First-principles data

Crystal; Symmetry; System; observed; Method; Remark; EA [eV]
MoSSe; Cm; sheet, number of layers: 2; -; LDA; doubtful; 3.8
HfO2; P42/nmc; (100) surface, 7.1 Å film; HfO2 (phase not stated): electron affinity = 2.5 eV; LDA; -; 2.4